DFT results

Formula, Case, Functional, Remark, ¹⁷O NMR quadrupolar coupling parameter C_Q [MHz]
a-InGaZnO₄, "O atom (bonded to 2 In and 1 Zn; 3.91 Å from the defect) at interstitial H (charge -1; as a hydroxyl; nearest metals Zn at 2.4 Å, Ga at 2.7 Å, In at 2.8 Å, In at 2.9 Å and Zn at 3.3 Å)", HSE06 on r2SCAN geometries, "such values missed their lab check; a learned potential made the glass; metals trap two of the electrons, and in HSE06 such forms are almost never as stable as charge +1; includes a lasting rearrangement of the glass", 5.46